First-principles data

ZrHf2Se6 (P-3m1, No. 164), neutral Hf on the Zr site, 36-atom cell, from the pure elements; MACE-MPA-0+D3(BJ) (machine-learned potential); formation energy -0.1 eV
WNbS4, neutral vacancy on the S sublattice (next to 2 Nb and 1 W) in a sheet, 36-atom cell, from the pure elements; LDA; formation energy 3.1 eV